Crystal	Symmetry	System	Method	Calculated bandgap energy [eV]
Cd₂Ga₂O₅	P-3m1, trigonal	-	GW (G0W0 from PBE)	1.6
SnPbBr₄	P2/m, monoclinic	+1.8% [010]/[001] shear strain	LDA	1.8